| formula | symmetry | system | experimental value | functional | calculated band gap [eV] |
|---|---|---|---|---|---|
| cubic CdF6MgRb2 | No. 225 | - | - | BLYP+D3(BJ) | 5.18 |
| Sc2IrPt | P4/mmm | (110) surface, 6.8 Å film | - | HSE | 0.00 |
| CrB-type GeY (110) surface | No. 63 | 3.9 Å thick | bulk GeY (Cmcm): band gap = 0 eV (metallic, no gap) | mBEEF | 0.00 |
| Ruddlesden–Popper LaNaO4Ti (100) surface | - | 3.7 Å thick | - | GGA-PBEsol | 3.62 |